r²SCAN-D4/SMD//B3LYP-D4 predicts that the cleavage of the Si–N bond of the silicon nitride cluster model Si(NHSiH3)2(OH)-NHSiH3 by NH3 in aqueous solution (3 further explicit waters, etchant at 1 mol/L, associative path) (remark: this method missed its lab check; the change with temperature is unreliable; ωB97M-V's Si-N barriers are far below those from measured etch rates) has a log10 of the pseudo-first-order Eyring rate constant per bond in s⁻¹ at 80 °C and 1 mol/L etchant of -1.7. r²SCAN ΔSCF on r²SCAN+rVV10 geometries gives a surface Si atom (bonded to 3 Si, and to C of the adsorbate; 0.3 Å below the adsorbate-free surface's top heavy atom; one of 2 alike) beside intact adsorbed benzotriazole on unpassivated silicon (100) in the p(2×2) tilted-dimer structure (coverage 0.85 per nm²) (remark: its lab check passed, but had no case like this) an EB(Si 2p3/2) (adsorbate-free surface E_vac = 0, calibrated to one experimental line) of 104.42 eV, a Si 2p3/2 chemical shift referenced to the substrate's own Si 2p3/2 line of 0.18 eV, a Si 2p3/2 CLS in the initial-state approximation, relative to the substrate peak of 0.18 eV and a final-state contribution to the Si 2p3/2 core-level shift relative to the substrate peak of 0.00 eV. PBEsol predicts that Ta on Si's site in a stack of amorphous SiO2 between TaN(001) electrodes with 4.0 more O per nm² (2.2 Å from the electrode's outer plane at interface 1, at a site bonded to 4 O, 8.0×10¹³ per cm²) (remark: one site in one model; the defect moves or rebonds away from this site; includes another atom's leaving its site; not checked against measurements) has a formation energy at the electrode's Fermi level (against bcc Ta and Si) of -0.30 eV. CCSD(T)//ωB97X-D3(BJ) predicts that the gas-phase dissociative ionization e⁻ + SiCl(OH) → SiCl⁺ + OH + 2 e⁻ (remark: not checked against measurements) has a 0 K thermochemical limit for the reaction of 12.61 eV. r²SCAN+rVV10 predicts that the reaction La* + 3 F* + SiH4(g) → La vacancy + LaHF2(g) + SiH3F(g) at a top La atom (originally bonded to 9 F) on LaF3(0001) facet (1.33 nm² cell) (remark: this method missed its lab check on which materials etch) has a ΔE_rxn per atom removed (overall reaction) of 7.65 eV. PBE0-D3(BJ) on r²SCAN+rVV10 geometries gives the reaction Si-O + H2O → Si-OH + H-O of one molecule with one Si-O bond in vitreous ZrSiO4 (at one 1.64 Å bond picked for a low transition state, with the attacked Si bonded to 4 O, and the leaving O to 1 Si and 2 Zr at angles of 100° and 137° to the bond) (remark: the same calculation in r2SCAN+rVV10 missed its lab check on reaction energies; a learned potential made the glass; other bonds change too; the search is unsure in glasses with a metal; the attacked bond doesn't fully break) a reaction energy relative to the gas-phase molecule and the pristine glass (negative = exothermic) of -0.43 eV. r²SCAN+rVV10 predicts that a Ru atom (in C7H9Ru; bonded to 5 C, and to 3 O and Hf of the surface) of the adsorbed product of the step O-H* + Ru(EtCp)2 → O-Ru(EtCp)* + EtCpH on monoclinic HfO2(-111) hydroxylated to 2.3 bridged and 2.3 terminal OH groups/nm² (coverage 0.76 per nm²) (remark: the product may have lower forms) has a Ru-C bond length (min) of 2.14 angstrom, a maximum Ru–C bond length of 2.15 angstrom, a minimum Ru–O bond distance to the substrate of 2.10 angstrom, a distance from Ru to the farthest surface O atom bonded to it of 2.25 angstrom, an adsorbate–substrate bond distance d(Ru–Hf) of 2.83 angstrom and a height relative to the topmost heavy atom of the surface before adsorption of 0.2 angstrom. PBEsol predicts that the polar Pca2₁ phase of ZrO2 with 6.25 cat.% B and compensating vacancies on 1.56% of O sites (stress-free, one quasi-random Zr30B2O63 cell) (remark: not checked against measurements) has a Hill-averaged bulk modulus of 193 GPa and a GH of 88 GPa. r²SCAN-D4//ωB97X-D3(BJ) gives the gas-phase ion-pair formation e⁻ + Rh(PMe3) → Rh⁻ + PMe3⁺ + e⁻ (remark: not checked against measurements; an atom's spin-orbit lowering may be too small) a 0 K thermochemical limit for the reaction of 8.79 eV. r²SCAN+rVV10 with HSE06 band edges gives interstitial Pd in zinc-blende InAs (F-43m) (in the growth that favours it most, with chemical potentials relative to the elements of -0.66 eV for Pd) (remark: a lower state may be missing; not checked against measurements) a formation energy in the 0 charge state with the Fermi level at the valence band maximum of 1.49 eV and a ΔHf (EF = E_VBM + Eg/2) of 1.49 eV. PBEsol + Boltzmann transport with a constant mean free path gives Li2AgSn2 (#141) (r2SCAN structure) (remark: the same calculation in r2SCAN missed its lab check) an ordinary RH (B ∥ a, B → 0, 295 K) of 8.43 ×10⁻¹⁰ m³/C, an ordinary Hall coefficient R0 in the low-field limit (T = 295 K, H ∥ c, negative for electrons) of 4.46 ×10⁻¹⁰ m³/C and a directional mean of the ordinary Hall coefficient for ωcτ ≪ 1 at 295 K (RH < 0 for electrons) of 7.11 ×10⁻¹⁰ m³/C. LAK on r²SCAN geometries gives an O atom (bonded to 2 In and 2 Zn; 3.59 Å from the defect) (the lower in coupling of 2 such) at interstitial H (charge +1; as a hydroxyl; nearest metals Zn at 2.6 Å, In at 2.8 Å, Zn at 2.8 Å, In at 2.9 Å and Ga at 3.0 Å) in amorphous In-Ga-Zn oxide (In:Ga:Zn = 5:1:3) (remark: such values missed their lab check; a learned potential made the glass; includes a lasting rearrangement of the glass; the sign means little, as η is near 1) a ¹⁷O quadrupolar coupling constant C_Q of -1.62 MHz. r²SCAN+rVV10 in VASP predicts that NbCl5 adsorbed on clean Ge(100)-(2×2), primitive cell, buckled dimers (coverage 0.78 per nm², intact) (remark: this method missed its lab check; partly dissociated, with a bond stretched by over 18%) has an adsorption energy E_ads (negative = exothermic) of -1.93 eV. r²SCAN+rVV10 predicts that the etch reaction MgF2(s) + PMe3(g) → MgF2(PMe3)(g) of periodic bulk crystal of MgF2 (P42/mnm) has a ΔE_rxn per atom removed (overall reaction) of 3.25 eV. RPBE//rev-vdW-DF2 predicts that CHC adsorbed on CO-precovered Rh(111) with 6.0 CO per nm² (1.01 nm² cell) (remark: the same calculation in rev-vdW-DF2 missed its lab check on clean surfaces) has a formation energy relative to CH4(g) and H2(g) of 3.41 eV and a weakening of adsorption relative to the clean surface (positive if weaker) of 0.21 eV. optB88-vdW//rev-vdW-DF2 gives the dissociation of adsorbed CHCO into adsorbed CHC and O on Co(0001) (remark: the same calculation in rev-vdW-DF2 missed its lab check) an activation energy (Ea) relative to the adsorbed reactant state of 1.44 eV. r²SCAN ΔSCF on r²SCAN+rVV10 geometries gives an N atom (in C4H12NSi; bonded to H, C and Si; accepting an H bond from O) of the adsorbed product of the step O-H* + SiH2(NHtBu)2 → O-SiH2(NHtBu)* + tBuNH2 on amorphous SiO2 with 4.1 OH per nm² (coverage 0.69 per nm²) (remark: its lab check passed, but had no case like this; one small patch, and a learned potential made the glass; the surface is metastable, as it has a lower form; the product may have lower forms) an EB(N 1s) (adsorbate-free surface E_vac = 0, calibrated to one experimental line) of 404.27 eV. r²SCAN+rVV10 predicts that the etch step HF(g) → F (on 1 Pt) + H (on 1 O) (HF splitting its H-F bond, starting over Pt and O) on Pt(111), with a quarter layer of O in fcc hollows (2×2) (1.07 nm² cell) (remark: its electronic state is in doubt) has a ZPE correction to Ea (from the adsorbed state) of -0.04 eV, a zero-point correction to the apparent activation barrier, measured from the separated reactants of 0.02 eV, a zero-point vibrational energy correction to the adsorption energy before reaction of 0.06 eV and a zero-point energy correction to the reaction energy, from separated reactants to product of 0.09 eV. RPBE on rescaled r²SCAN geometries gives diffusion of interstitial H in V2AlC (#194) (remark: not checked against measurements) a diffusion barrier in the (001) plane without zero-point correction of 0.35 eV and an Em in the (001) plane (incl. r2SCAN ZPE) of 0.40 eV. ωB97M-V//ωB97X-D3(BJ) gives gas-phase cleavage of Ir(SiH3)(CO)4⁺ into Ir(SiH3)(CO)3 and CO with charge retention on CO (remark: not checked against measurements) an energy of dissociation at 0 K of 7.53 eV. RPBE on rescaled rev-vdW-DF2 geometries predicts that Sb substituting for one Si atom at a depth of 0.4 Å in Si-terminated NbSi2(10-12) (remark: the same calculation in rev-vdW-DF2 missed its lab check on pure metals) has an E_form(Sb_Si) with respect to SbH3(g) − 3/2 H2(g) and solid Si of -1.66 eV and an energy of segregation from the corresponding site 4.1 Å deep to this site (negative if favorable) of -2.10 eV. optB88-vdW//rev-vdW-DF2 gives the reaction RuCl4(g) + 4 Al(CH3)3(g) → Ru(s) + 4 Al(CH3)2Cl(g) + 4 CH3(g) (remark: this method missed its lab check, putting depositions too far uphill) a ΔEel for the reaction of 0.43 eV, a reaction free energy ΔG(T = 200 °C, pi = 1 bar for each gas) of -1.87 eV, a reaction free energy ΔG(T = 300 °C, pi = 1 bar for each gas) of -2.29 eV and a reaction free energy ΔG(T = 400 °C, pi = 1 bar for each gas) of -2.70 eV. HSE06 on r²SCAN geometries gives an O atom (bonded to 2 In and 2 Zn; 3.52 Å from the defect) at an O vacancy (charge 0; the missing O was bonded to 1 In, 2 Ga and 1 Zn; nearest metals Zn at 1.7 Å, Ga at 1.8 Å, Ga at 1.9 Å, In at 2.5 Å and Zn at 3.7 Å) in amorphous InGaZnO4 with a low mass density of 5.24 g cm⁻³ (remark: such values missed their lab check; a learned potential made the glass) a ¹⁷O quadrupolar coupling constant C_Q of -3.53 MHz. PBEsol predicts that tetragonal (P42/nmc) HfO2:Dy with Dy at a cation-site fraction of 18.8% and compensating V_O at an O-site fraction of 4.69% (stress-free, one quasi-random Hf26Dy6O61 cell) (remark: not checked against measurements; the tetragonal cell is distorted, and is tetragonal only on average; nearer to cubic than to tetragonal) has a minimum pseudocubic lattice parameter of 5.106 angstrom, a middle pseudocubic lattice parameter of 5.116 angstrom and a long-axis lattice parameter of the pseudocubic cell of 5.138 angstrom.